## gaseous CCl4, name: carbon tetrachloride
ωB97M-V//ωB97X-D3(BJ) results
Cl 3p share of the extra electron's orbital in the much stretched anion: 52 %
C 2p share of the extra electron's orbital in the much stretched anion: 30 %
C 2s share of the extra electron's orbital in the much stretched anion: 11 %
share of the extra electron's orbital in the much stretched anion that lies outside the free atoms' occupied shells: 6 %
root-mean-square radius of the extra electron's orbital in the much stretched anion: 2.0 Å

## gaseous CFCl3, name: trichlorofluoromethane
ωB97M-V//ωB97X-D3(BJ) results
Cl 3p share of the extra electron's orbital in the much stretched anion: 49 %
C 2p share of the extra electron's orbital in the much stretched anion: 25 %
C 2s share of the extra electron's orbital in the much stretched anion: 15 %
F 2p share of the extra electron's orbital in the much stretched anion: 4 %
share of the extra electron's orbital in the much stretched anion that lies outside the free atoms' occupied shells: 5 %
root-mean-square radius of the extra electron's orbital in the much stretched anion: 1.9 Å